Computed values

Formula & System & Theory & Remark & Result \\
\hline
hydrogenated amorphous silicon carbonitride (SiCN:H) with 39% H (modelled as Si36N22C28H54) & reaction Si-H + H2S → Si-SH + H2 of one molecule with one Si-H bond, at one 1.5 Å bond picked as typical, with the attacked Si bonded to 1 H, 1 N and 2 C, and the leaving H to 1 Si, with the molecule beside it, before it reacts & r²SCAN+rVV10 & the glass is a bond-switching model & partial charge of the attacked silicon from Bader analysis 2.77 e; leaving H Bader charge -0.67 e; Bader charge on the S atom of the molecule -0.01 e; net atomic charge of the transferred H from Bader analysis 0.03 e \\
organosilica glass (SiCOH) with Si:CH3 = 3:1 (model composition Si$_{30}$C$_{10}$O$_{55}$H$_{30}$) & reaction Si-CH3 + NH3 → Si-NH2 + CH4 of one molecule with one Si-CH3 bond, at one 1.83 Å bond picked for a low transition state, with the attacked Si bonded to 3 O and 1 C, and the leaving C to 3 H and 1 Si at angles of 110°, 111° and 112° to the bond, before the molecule comes & r²SCAN+rVV10 & the glass is a bond-switching model & partial charge of the attacked silicon from Bader analysis 3.15 e; leaving C Bader charge -0.73 e \\
Si$_{27}$C$_{18}$O$_{45}$H$_{54}$ model of porous organosilicate glass (SiCOH) with two methyls for every three silicon atoms & reaction Si-O + HF → Si-F + H-O of one molecule with one Si-O bond, product structure for one 1.62 Å bond taken as typical, between an attacked Si with 3 O and 1 C nearest neighbours and a leaving O with 2 Si at 139° to the bond & r²SCAN+rVV10 & the glass is a bond-switching model & partial charge of the attacked silicon from Bader analysis 3.15 e; leaving O Bader charge -1.46 e; Bader charge on the F atom of the molecule -0.86 e; net atomic charge of the transferred H from Bader analysis 0.64 e \\
amorphous phase of SiO$_2$ & reaction Si-O + NH3 → Si-NH2 + H-O of one molecule with one Si-O bond, in the transition-state structure for one 1.63 Å bond of the attacked SiO4 unit, selected for a low-energy TS, the leaving O bridging 2 Si at an angle of 143° & r²SCAN+rVV10 & a learned potential made the glass & partial charge of the attacked silicon from Bader analysis 3.23 e; leaving O Bader charge -1.52 e; Bader charge on the N atom of the molecule -1.52 e; net atomic charge of the transferred H from Bader analysis 0.57 e \\